Simulation summary

α-cristobalite SiO2(101) with 4.9 single silanols per nm², band of the Si-O stretch of O bonded to Hf and Si (mixed with the Hf-O stretch of O bonded to Hf and Si; one mode per cell) at the reacting site after the step Hf-O-H* + ZrCl4 → Hf-O-ZrCl3* + HCl (earlier: HfCl4 binds at O-H and loses Cl as HCl, then H2O replaces the grafted group's Cl with OH, releasing HCl (three times)), 1.6 nm² cell; r2SCAN+rVV10 (remark: not checked against measurements; the product may have lower forms); infrared intensity (per cell, field normal to the surface) 260 km/mol
H-terminated Si(001)-(2×1), band of the Si-H stretch of SiH2 bonded to two Si (the lower in wavenumber of 2 such; one mode per cell) at the reacting site before the step H* + H* → H2(g) (with one atom from each of two neighbouring top atoms that aren't dimerised (SiH-H and GeH-H); each site atom also has an outer H), 2.4 nm² cell; r2SCAN+rVV10 (remark: not checked against measurements; this method's intensities are noisy on Si and Ge, and weak ones by twofold or more); infrared intensity (per cell, field normal to the surface) 4.8 km/mol